Calculated properties

1. FeCu$_4$S$_4$ (I-42m), +3% axial strain along [001] at fixed cross-section: r²SCAN calculated band gap 0.0 eV